Calculated properties

r2SCAN+rVV10 gives a surface Si atom (bonded to 2 O and C, and to N of the adsorbate; 1.5 Å below the adsorbate-free surface's top heavy atom) beside adsorbed atomic N on SiO₂ (amorphous, Si-CH₃ coverage 4.1 nm⁻²) (coverage 0.69 per nm²) (remark: one small patch, and a learned potential made the glass; at best metastable, as a reacted form is lower; a bond of the surface opens) a shortest Si–O bond length of 1.60 Å, a max. Si-O bond distance of 1.66 Å, a bonded Si–C distance of 1.83 Å and a Si–N(ads) bond length of 1.80 Å.
r2SCAN+rVV10 predicts that a Si atom (bonded to 3 O and C) of intact adsorbed (3-aminopropyl)triethoxysilane on clean Mo(110) surface (coverage 0.65 per nm²) has a shortest Si–O bond length of 1.66 Å, a max. Si-O bond distance of 1.68 Å, a bonded Si–C distance of 1.87 Å and a height z (z = 0 at the top heavy atom of the adsorbate-free surface) of 2.8 Å.